Calculated properties

Task: estimate the r²SCAN result for Ta5VRu6 in No. 71.
Answer: bare plasma frequency ωpl 3.22 eV, Fermi velocity vF (rms) 3.23 ×10⁵ m/s, ρ·λ 17.4 ×10⁻¹⁶ Ω m², lowest free-carrier plasma energy 2.91 eV, largest principal value of ωp 3.50 eV and resistivity–mean free path product along the best axis 12.3 ×10⁻¹⁶ Ω m²